First-principles data

| Compound | Space group | Case | Functional | Remark | Result | measured |
|---|---|---|---|---|---|---|
| perovskite-type RbNbO3 | Amm2 | -1% biaxial strain in the (001) plane | DFT (PBEsol) | - | calculated E$_g$ 2.15 eV | - |
| stishovite (SiO$_2$) | - | - | PBE+D3(BJ) | doubtful: it includes the strain energy of another functional's geometry | ΔH$_f$ -2.69 eV/atom | formation enthalpy = -874.4 kJ/mol (stishovite, 298 K) |
| SrAl2HfO6 | R32 | at 16 GPa | r2SCAN meta-GGA | - | V/N 9.5 Å³/atom | - |
| Nb$_5$MoC$_3$As$_3$ | P3m1 | - | DFT (PBE) | - | calculated E$_g$ 0.00 eV | - |
| Lu$_2$ScAlO$_6$ | P4/mmm | - | DFT (PBEsol) | - | electron effective mass 0.46 m₀ | - |
| TiIr$_3$O$_8$ | P2/m | uniaxial [001] strain of +2% | DFT-LDA | - | D(E) averaged from about 0.4 eV below to about 0.4 eV above E$_F$ 0.397 states/eV per atom; strain energy per atom 1.220 meV atom⁻¹; tension-positive uniaxial stress 1.950 GPa | - |
| LaB$_2$ | P6/mmm | (11$\bar{2}$0)-plane biaxial strain: -1.5% | DFT (PBEsol) | - | D(E) averaged from about 0.2 eV below to about 0.2 eV above E$_F$ 0.530 states/eV per atom; average Fermi velocity 5.537 10⁵ m/s; average of the two in-plane principal stresses (tension taken as positive) -5.082 GPa | - |
| CuGaO$_2$ | R3m | uniaxially strained by +2.25% along [11$\bar{2}$0], zero transverse strain | r2SCAN meta-GGA | - | D(E) averaged from about 0.2 eV below to about 0.2 eV above E$_F$ 0.334 states/eV per atom | - |